## gas-phase reaction [Zr(SiH3)4]2 → 2 Zr(SiH3)4
a collision-limit estimate on r2SCAN-D4//PBE0-D3(BJ) results
remark: not checked against measurements; a species has a lower, rearranged form
upper limit of log10 k∞ (k∞ in s⁻¹) at 200 °C: -21.1
upper limit of log10 k∞ (k∞ in s⁻¹) at 300 °C: -13.1
upper limit of log10 k∞ (k∞ in s⁻¹) at 400 °C: -7.6

## H at a Σ17(530)[001] STGB of bcc Mo, one solute atom per 0.87 nm²
r2SCAN results
remark: not checked against measurements
surface binding energy of the solute relative to an interstitial site in bulk Mo, negative for binding, at the most stable site on either fracture surface: -1.43 eV